First-principles data

As_{Si} in beta-Si3N4 (-2 charge state, S = 1/2, symmetry close to C1) was studied in DFT-HSE06 (remark: this charge is never the stable one), where its total arsenic spin population equals 0.57 electrons, its total nitrogen spin population equals 0.34 electrons and its total silicon spin population equals 0.09 electrons.
N_{As}-V_{Ga} in GaAs (-2 charge state, S = 1/2, symmetry close to C1) was studied in DFT-HSE06, where its total arsenic spin population equals 0.85 electrons, its total gallium spin population equals 0.15 electrons and its total nitrogen spin population equals 0.00 electrons.